Calculated properties

| formula | symmetry | system | method | remark | surface formation energy [J m⁻²] |
|---|---|---|---|---|---|
| (101)-oriented Ag2FeS4Sn surface | I-4 | - | r2SCAN meta-GGA | may be polar | 0.43 |
| (11-20)-oriented AuHg4Sr surface | P-6 | - | r2SCAN meta-GGA | - | 0.36 |
| Ag2CdGeO4 | I-4 | (301) surface | r2SCAN meta-GGA | - | 0.66 |
| (10-11)-oriented CaPb5 surface | P-3m1 | - | r2SCAN meta-GGA | - | 0.40 |
| Cs3NaMgSe2I2 | I-4m2 | (105) surface | r²SCAN+rVV10 | - | 0.31 |
| MgCd3Te4 | Amm2 | (124) surface | r²SCAN+rVV10 | - | 0.40 |
| (110)-oriented FLuO surface | F-43m | - | r2SCAN meta-GGA | - | 1.02 |
| (121)-oriented Rh5Si3 surface | Pbam | - | DFT (PBEsol) | - | 2.24 |
| (331)-oriented Co7Pt surface | Fm-3m | - | r2SCAN meta-GGA | - | 2.40 |
| (11-2)-oriented Br5Ge2Li surface | Cm | - | r²SCAN+rVV10 | - | 0.20 |
| (101)-oriented ISbTe2Zn4 surface | I-42m | - | r2SCAN meta-GGA | - | 0.29 |
| (0001)-oriented kagome metal Bi5CsTi3 surface | - | - | r²SCAN+rVV10 | - | 0.28 |
| (110)-oriented AgTe4 surface | C2 | - | r²SCAN+rVV10 | - | 0.30 |
| (10-14)-oriented Mo2CH surface | R-3m | - | r2SCAN meta-GGA | - | 2.06 |
| (11-20)-oriented AlC2NSi2 surface | R3m | - | r2SCAN meta-GGA | - | 2.83 |
| (110)-oriented In2S4Tl surface | Fd-3m | - | r2SCAN meta-GGA | - | 0.29 |
| (112)-oriented N10Ta3V5 surface | Cmcm | - | r2SCAN meta-GGA | - | 1.70 |
| (001)-oriented monoclinic NaS2Sb surface | C2/c | - | r2SCAN meta-GGA | - | 0.23 |
| YSc2O4 | Cmcm | (131) surface | r2SCAN meta-GGA | - | 1.29 |
| KAu3SnSi2Te6 | P312 | (10-10) surface | r²SCAN+rVV10 | - | 0.29 |
| (10-14)-oriented Hf3In2P2 surface | R-3m | - | r2SCAN meta-GGA | - | 0.70 |
| (10-10)-oriented Pb2Pd3Sb surface | P6_3/mmc | - | DFT (PBEsol) | - | 0.82 |
| VWSi4N8 | Pmma | (100) surface | r2SCAN meta-GGA | - | 0.05 |
| (211)-oriented Ba2O6PtTi surface | Fm-3m | - | r2SCAN meta-GGA | - | 1.23 |
| (211)-oriented Al2As5CuSi2 surface | C2 | - | r2SCAN meta-GGA | - | 0.78 |
| (011)-oriented La2N3Ru surface | C2/c | - | r²SCAN+rVV10 | - | 1.27 |
| (01-11)-oriented In3Li2Sn3 surface | P-3m1 | - | r2SCAN meta-GGA | - | 0.50 |
| (101)-oriented Ag2Se2SnTe surface | Cmc2_1 | - | r²SCAN+rVV10 | - | 0.38 |
| (201)-oriented F3NO surface | Cc | - | r²SCAN+rVV10 | - | 0.10 |
| (32-51)-oriented ordered Nb3Sn0.25Ge0.75 surface | R-3c | - | r2SCAN meta-GGA | - | 2.12 |
| (10-11)-oriented Gd2Ir3Zn surface | R-3m | - | r2SCAN meta-GGA | - | 1.76 |
| LiPtGa | P-3m1 | (01-12) surface | DFT (PBEsol) | - | 1.15 |